Simulation summary

| formula | symmetry | system | method | ¹⁴N nuclear quadrupole coupling constant [MHz] | N↑ − N↓ in the atom's Voronoi cell [electrons] |
|---|---|---|---|---|---|
| wurtzite aluminium nitride | #186 | Hf_Al-Zn_Al, charge +1, spin 1/2, about Cs symmetry, nucleus: N with 4 Al at 1.89 to 1.90 Å, 2.92 Å from the atom with the most spin | r2SCAN on HSE06 geometries | 0.35 | 0.053 |